First-principles data

We ran DFT (r2SCAN) on Be in an interstitial position (Be(i)) in CaF2 (calcium fluoride) in Fm-3m, no. 225 (at the global minimum of its migration energy profile) (remark: a rival form or path lies close; not checked against measurements) and found that its defect relaxation volume in charge state +2 at E_F = E_VBM is 22.4 Å3 and its defect relaxation volume in charge state +2 at E_F = E_CBM is 43.9 Å3. We ran LAK on r2SCAN geometries on a Zn atom (neighbours O at 1.94, 1.95, 2.02 and 2.05 Å; nearest metal Ga at 2.97 Å; 2.21 Å from the defect) at interstitial H (charge +1; as a hydroxyl; nearest metals Zn at 2.2 Å, Zn at 2.6 Å, Ga at 2.7 Å, Ga at 2.8 Å and In at 2.9 Å) in amorphous In-Ga-Zn oxide (In:Ga:Zn = 1:2:1) (remark: such values missed their lab check; a learned potential made the glass) and found that its C_Q (e²qQ/h) of ⁶⁷Zn is 19.1 MHz and its electric-field-gradient (EFG) asymmetry η is 0.64. When gaseous InCl(NH3) (name: amminechloroindium) is calculated with binary-encounter-Bethe (BEB) theory on G0W0 levels//ωB97X-D3(BJ) (remark: not checked against measurements), the total electron ionization cross section at 70 eV is 11.9 Å², the total electron ionization cross section at 100 eV is 11.5 Å², the total electron ionization cross section at 200 eV is 9.12 Å², the total electron ionization cross section at 500 eV is 5.44 Å² and the total electron ionization cross section at 1000 eV is 3.34 Å². We ran RPBE//r2SCAN+rVV10 on the ligand transfer F* + HCl → Cl* + HF, which hands Cl to a top Y atom (originally bonded to 8 F) on (010) YF3 surface (1.66 nm² surface cell) (remark: r2SCAN+rVV10 missed its lab check on barriers; a lower path may exist; a more strongly bound state lies off this path) and found that its overall energy barrier, desorption included (largest energy rise from any state to any later state) is 0.56 eV. When Se on O's site in β-Ga2O3 in C2/m (on the O site with 3 Ga neighbours at a mean 1.91 Å, net spin 1 μB at charge +3 and 0 μB at charge +2) is calculated with hybrid DFT (HSE06) (remark: one charge is never the lowest (negative U)), the configuration coordinate displacement ΔQ for the +3/+2 transition is 3.40 amu^½ Å and the peak atomic displacement for the +3/+2 charge-state pair is 0.22 angstrom. We ran DFT (r2SCAN) on the Al-H pair (Al(Sc)–H(i)) in cubic scandia in Ia-3, no. 206 (+1 charge state, on the 6-fold coordinated Sc site (Sc–O = 2.12 Å)) (remark: such values missed their lab check) and found that its O 1s initial-state CLS (binding-energy scale, perfect-crystal reference) of one atom at a distance of 3.0 Å from the defect centre is 0.14 eV, its O 1s initial-state CLS (binding-energy scale, perfect-crystal reference) of one atom at a distance of 3.2 Å from the defect centre is 0.31 eV, its O 1s initial-state CLS (binding-energy scale, perfect-crystal reference) of one atom at a distance of 3.7 Å from the defect centre is 0.34 eV, its O 1s initial-state CLS (binding-energy scale, perfect-crystal reference) of one atom at a distance of 3.8 Å from the defect centre is 0.37 eV, its O 1s initial-state CLS (binding-energy scale, perfect-crystal reference) of one atom at a distance of 4.3 Å from the defect centre is 0.32 eV and its O 1s initial-state CLS (binding-energy scale, perfect-crystal reference) of one atom at a distance of 4.7 Å from the defect centre is 0.34 eV. When the Al-Y pair (Al(Zr)–Y(Hf)) in HfZrO4 (HZO) in Pc, no. 7 (polar orthorhombic phase, Hf and Zr in alternate (001) planes, charge -1, spin 1/2, about C1 symmetry, nucleus: Zr with 7 O at 2.03 to 2.31 Å, 4.67 Å from the atom with the most spin) is calculated with r2SCAN on HSE06 geometries (remark: this charge is never the stable one; the isotropic part is numerically unsure by about 3 MHz; the isotropic part lacks core polarization; in a test radical the isotropic part was over 25% off the all-electron value), the a_iso(⁹¹Zr) is -2.87 MHz. We ran LAK on r2SCAN geometries on an O atom (bonded to 3 In and 1 Zn; 2.86 Å from the defect) at an O vacancy holding one H (charge +1; as H on metal; the missing O was bonded to 3 In and 1 Zn; nearest metals In at 2.0 Å, Zn at 2.2 Å, In at 2.2 Å, In at 2.7 Å and Zn at 3.3 Å) in amorphous In-Zn oxide (In:Zn = 2:1) (remark: such values missed their lab check; a learned potential made the glass) and found that its oxygen-17 quadrupolar coupling C_Q is -2.18 MHz. We ran DFT (r2SCAN) on non-polar orthorhombic (Pbcn) HfO2 with Mg on 6.25% of the cation sites and Ta on 12.5% of the cation sites (stress-free, one quasi-random Hf26Ta4Mg2O64 cell) (remark: not checked against measurements) and found that its shortest lattice parameter of the pseudocubic cell is 4.873 angstrom, its middle pseudocubic lattice parameter is 5.199 angstrom and its longest pseudocubic lattice parameter is 5.726 angstrom. When an O atom (bonded to 3 In and 1 Zn at 2.00 to 2.25 Å) in a-In–Ga–Zn–O with cation ratio In:Ga:Zn = 5:1:3 (non-defective cell, melt-quench realization 5) is calculated with r2SCAN with semicore states (remark: such values missed their lab check; a learned potential made the glass), the oxygen-17 quadrupolar coupling C_Q is 4.81 MHz. We ran DFT (PBEsol) on antipolar Pbca-HfO2 with 6.25% of the host cations replaced by barium and 12.5% by niobium (zero stress, one Hf26Nb4Ba2O64 special quasirandom structure (SQS)) (remark: not checked against measurements) and found that its shortest lattice parameter of the pseudocubic cell is 5.024 angstrom, its middle pseudocubic lattice parameter is 5.082 angstrom and its longest pseudocubic lattice parameter is 5.251 angstrom. When the reaction CH3CHC* → CH2CHC* + H* on Rh(100) is calculated with RPBE//rev-vdW-DF2 (remark: not checked against measurements), the reaction energy at infinite separation of the adsorbed species is 0.14 eV.